RPBE//r2SCAN+rVV10 gives the ligand transfer F* + SiBr4 → Br* + SiFBr3, which hands Br to a top In atom (originally bonded to 3 O and 3 F) on bixbyite-structure In$_{2}$O$_{3}$(111) fluorinated to 3.4 F per nm² (periodic surface cell, 1.78 nm² in area) (remark: r2SCAN+rVV10 missed its lab check on barriers; a higher saddle may lie on the way; a lower path may exist; the barrier may be largely the molecule's release from another site) a TS energy relative to separated reactants of 1.66 eV and a transition-state energy relative to the adsorbed products of 2.04 eV.

PBE0-D3(BJ) on r2SCAN+rVV10 geometries gives the reaction Ge-S + NH3 → Ge-NH2 + H-S of one molecule with one Ge-S bond in non-crystalline GeS$_{2}$ (lowest-lying among such bonds considered) (remark: barely checked against measurements; a learned potential made the glass; probably about 0.2 eV too low, to judge by coupled cluster on molecules; the attacked bond doesn't fully break) an energy of the activated complex relative to the free gas and the bare glass of -0.28 eV.